DFT results

We ran r2SCAN+rVV10 on a two-dimensional structure of monoclinic PbMnBr4 (P2/m) (2 monolayers) and found that its electron affinity is 3.64 eV.
We ran DFT-r2SCAN on trigonal TaTi2SiC4 (P3m1) and found that its lattice constant a is 3.284 Å and its lattice constant c is 10.88 Å.
When a V(As)^0 center (site 7 of 8) in monoclinic ordered In0.625Al0.375As (Cm) (32-atom supercell, referenced to the pure elements) is calculated with mBEEF (remark: doubtful: it includes the strain energy of another functional's geometry), the formation energy is 2.94 eV.
When the (110) surface of tetragonal CrFe2Al (P4/mmm) (5.9 Å thick layer) is calculated with DFT-r2SCAN (remark: doubtful: the run may have ended in a false, metastable or unconverged electronic or spin state), the density of states within about 0.2 eV of the Fermi level is 0.728 states/eV per atom, the spin polarisation near the Fermi level is -22.17 % and the largest spin moment on one atom is 3.711 μB.
We ran SG4 on a neutral N vacancy (site 1 of 3) in Hf3CN2 (P4/mmm) (48-atom cell, from the pure elements) (remark: doubtful: it includes the strain energy of another functional's geometry) and found that its formation energy is 3.69 eV.
When InGa2PAs2 (Cm) is calculated with DFT-HSE06, the calculated widest gap near the Fermi level is 1.202 eV and the calculated gap between filled and empty levels is 1.202 eV.
We ran DFT-HSE06 on the (101) surface of Ti2WGe2 (P4/mbm) (12.3 Å film) and found that its calculated band gap is 0.00 eV.
We ran DFT-PBEsol on monoclinic La8P4Se2S (C2/m) and found that its bulk modulus is 71 GPa.